First-principles data

tetragonal Mn9Zn3O16 in No. 115 by DFT-r2SCAN -> lowest zone-center optical phonon frequency 92 1/cm
rhombohedral Mo2O3 in No. 167 by r²SCAN+U (remark: without scattering by spins) -> BTE-calculated LTC along the a axis at 300 K using r2SCAN+U 23.68 W/(m K), lattice contribution to the thermal conductivity along b at 300 K (Peierls–Boltzmann equation, r2SCAN with a Hubbard U correction) 23.68 W/(m K), κ_L along c at 300 K (r2SCAN+U, phonon BTE) 39.30 W/(m K), lattice thermal conductivity along the most conductive direction at 300 K (BTE, r2SCAN+U) 39.30 W/(m K), orientation-averaged κ_ph at 300 K with all elements monoisotopic (Boltzmann transport, r2SCAN with a Hubbard U correction) 30.20 W/(m K)
Pr2O2Te in I4/mmm, gap: HSE06, wavelength: 589, thickness: 500 by DFT-r2SCAN (remark: 4f levels left out) -> calculated Kane energy E_P of the lowest direct interband transition 3.87 eV
rhombohedral IrLa6O12 in No. 148, temperature: 300, mass of: La, mass: 45.0 by Boltzmann equation in r²SCAN, with La's mass set to 45 (remark: without scattering by spins) -> κ_l,b (300 K, BTE, r2SCAN, mass substitution on one element) 4.02 W/(m K), lattice thermal conductivity along the c axis at 300 K (BTE, r2SCAN, one element's mass modified) 4.84 W/(m K)
orthorhombic Hg3Te2Se in No. 44, temperature: 300 by Boltzmann equation in PET-MAD, on a structure that the potential relaxed and DFT didn't (remark: without scattering by electrons; metallic, and in good metals electrons carry most of the heat; the lattice part leaves out scattering by electrons, so may be too high) -> mean lattice thermal conductivity κ_L at 300 K (BTE, machine learning potential) 0.81 W/(m K), largest eigenvalue of the κ_l tensor at 300 K (MLIP + BTE) 0.84 W/(m K), lowest directional lattice thermal conductivity at 300 K from the Boltzmann transport equation with a machine-learning interatomic potential 0.76 W/(m K), ratio of κ_L along the most conductive direction to that along the least conductive at 300 K (Boltzmann transport, ML interatomic potential) 1.12, MLIP-BTE average κ_lat at 300 K with no isotope scattering 0.81 W/(m K), lattice contribution to the a-axis thermal conductivity at 300 K (MLFF + BTE) 0.76 W/(m K)
tetragonal V3Ti in No. 129 by r²SCAN, with independent particles -> imaginary part of the film's refractive index at 248 nm 3.37, film refractive index at 248 nm 0.99
hexagonal Sr3BO3P in No. 194, (11-20) face by r²SCAN+rVV10 -> ionization potential (IP) 3.4 eV
orthorhombic WBa2O5 in No. 62 by r²SCAN with independent particles and HSE06's gap, at long wavelengths -> independent-particle birefringence Δn in the long-wavelength limit 0.036, independent-particle refractive index in the long-wavelength limit 2.06